Simulation summary

Sn2IrO6 in Cmmm, No. 65 was studied in r2SCAN, where its G equals 97 GPa and its modulus of elasticity equals 256 GPa. Within rev-vdW-DF2, GaSbS3 in Cmc21 is found to have a density of 3.92 g/cm3 and an energy above the convex hull of competing phases of 34 meV/atom. Ba3ScRuAsO4 in P4/nmm, No. 129 was studied in PBEsol, where its volume per atom equals 18.4 Å³ per atom. Nb12Sb7Te21 in R3m, No. 160 was studied in r²SCAN+rVV10, where its total magnetic moment per atom equals 0.00 μB/atom. Within the study of a defect in HSE06 (with r²SCAN+rVV10's lattice and size correction), H in an interstitial position (H_i) in W3SeS5 in Cc, No. 9 is found to have an EC − ED (HSE06) of 0.42 eV, an acceptor transition level of the defect above the valence band maximum (HSE06) of 1.26 eV, a min(ET − EV, EC − ET) for the deepest defect level in HSE06 of 0.42 eV and a HSE06 defect formation energy of interstitial hydrogen in the +1 charge state (Fermi level at the VBM, H2 gas reservoir) of 1.49 eV. Within r2SCAN, AlNb4N5 in P63/mmc is found to have a formation enthalpy of -1.36 eV per atom. Within r²SCAN+D4, the (001) surface of (C16H17ONSe)(C16H17O2N) in P1, No. 1 is found to have a surface energy per unit area of 0.16 J m⁻². HgIr2S4 in Fd-3m, No. 227 was studied in r²SCAN+rVV10, where its formation enthalpy equals -0.46 eV per atom.